Q: What does r2SCAN give for AlB2-type TaB₂ (P6/mmm, no. 191) (biaxially strained by +2.4% in the (101̄0) plane)?
A: The density of states within about 0.2 eV of the Fermi level is 0.350 states/eV per atom, the mean Fermi velocity is 8.553 10⁵ m/s, the energy relative to the unstrained cell is 20.78 meV/atom and the mean in-plane stress, positive in tension is 14.55 GPa.

Task: estimate the rev-vdW-DF2 result for Rh₃AsP (I2₁2₁2₁, no. 24) (biaxially strained by +0.8% in the (100) plane).
Answer: density of states within about 0.2 eV of the Fermi level 0.519 states/eV per atom